compound, case, theory, remark, "ε_occ(H) − E_CBM, q = -1 [eV]"
interstitial H in amorphous In-Zn oxide (In:Zn = 1:1), mean over sites, DD-PBE0, "a learned potential made the glass; leaves out levels buried in the valence band, so may be too shallow; some of its traps are shallow in r2SCAN, and may ionise in a larger cell", -2.19
interstitial H in non-crystalline In-Zn oxide of metal ratio In:Zn = 1:2, mean over 3 sites with 2 In and 1 Zn nearby, DFT-HSE06, "a learned potential made the glass; probably too shallow; leaves out levels buried in the valence band; some of its traps are shallow in r2SCAN, and may ionise in a larger cell", -1.67
interstitial H in non-crystalline In-Ga oxide of metal ratio In:Ga = 1:2, average over sites, DFT-r2SCAN, "a learned potential made the glass; probably too shallow; leaves out levels buried in the valence band, so may be too shallow", -1.52
interstitial H in non-crystalline In-Ga oxide of metal ratio In:Ga = 1:1, average over sites, HSE06 (relaxed in HSE06), "a learned potential made the glass; probably too shallow; leaves out levels buried in the valence band, so may be too shallow", -2.21
H at an interstitial site in a-InGaZnO4, "site with 1 Ga neighbours, averaged over 3 sites", DFT-HSE06, a learned potential made the glass; probably too shallow; leaves out levels buried in the valence band, -2.11
interstitial H in amorphous In-Ga-Zn oxide (In:Ga:Zn = 2:2:1), mean over sites, HISS, "a learned potential made the glass; leaves out levels buried in the valence band, so may be too shallow", -2.80